Simulation summary

Q: What does PBE0 give for tetragonal BiF5ORb2 [I4mm]?
A: The calculated smallest direct gap is 4.707 eV.

Q: What does DD-r2SCANH give for LiCd2AlSe4 [I-4] (at 8 GPa)?
A: The calculated smallest direct gap is 3.673 eV.

Q: What does PBEsol0 give for monoclinic Ge3Se2Te [C2/c]?
A: The calculated smallest direct gap is 0.963 eV.

Q: What does PBE0 give for orthorhombic BeHg2O3 [Imm2]?
A: The calculated smallest direct gap is 1.122 eV.

Q: What does DFT-LDA give for orthorhombic RbTe [Pbam]?
A: The calculated smallest direct gap is 0.817 eV.

Q: What does r²SCAN give for monoclinic Ag2AuRbS2 [C2/m] (+1.6% (010) biaxial strain)?
A: The calculated smallest direct gap is 2.335 eV.

Task: estimate the HISS result for monoclinic In2Na2OSe3 [C2].
Answer: calculated smallest direct gap 2.721 eV, shear modulus (Hill average) 11.35 GPa, Young's modulus (Hill average) 30.60 GPa, Poisson's ratio (Hill average) 0.348, longitudinal speed of sound in a polycrystal 3.366 km/s and transverse speed of sound in a polycrystal 1.626 km/s

Q: What does DFT-LDA give for cubic cesium silver bismuth chloride?
A: The calculated smallest direct gap is 2.596 eV.

Task: estimate the HSE result for monoclinic GeO8SiSn2 [C2/m].
Answer: calculated smallest direct gap 3.479 eV

Task: estimate the HSE12 result for hexagonal BrFr6ISe2 [P-6m2].
Answer: calculated smallest direct gap 2.428 eV

Task: estimate the DD-RSH-CAM result for orthorhombic AsBiCa2Mg [Cmc21].
Answer: calculated smallest direct gap 1.549 eV

Q: What does HSE give for chalcopyrite copper gallium diselenide (P = 2 GPa)?
A: The calculated smallest direct gap is 1.483 eV.
Measurements on CuGaSe2 (chalcopyrite, I-42d) at ambient pressure find a band gap of 1.7 eV.

Task: estimate the EV93 result for tetragonal CdO3Sr2 [I4/mmm] (P = 16 GPa).
Answer: calculated smallest direct gap 2.682 eV

Q: What does GW (G0W0@r2SCAN) give for tetragonal InN2Sc [I-42d] (at the lattice parameters of InGaN2)?
A: The calculated smallest direct gap is 3.698 eV.

Task: estimate the HSE result for tetragonal Al3As2CuSe2 [P-4m2].
Answer: calculated smallest direct gap 2.068 eV and hole mass (harmonic mean over directions) 0.406 m_e

Task: estimate the HSE result for tetragonal HfO8TiZr2 [P-42m].
Answer: calculated smallest direct gap 5.173 eV